When Ta4Pt5Ge5 (space group I-4, No. 82) (temperature: 900, doping: 20) is calculated with r2SCAN's bands with HSE06's correction to the gap (with spin-orbit coupling), the calculated Eg with SOC (negative values indicate band overlap) is 1.60 eV.
When NdNiSb (space group F-43m) (temperature: 300, doping: 20) is calculated with r²SCAN (remark: 4f levels left out), the calculated Eg with SOC (negative values indicate band overlap) is 0.49 eV.